First-principles data

Ru2Co3Si10 in R-3m; DFT (PBE); formation energy: -0.32 eV/atom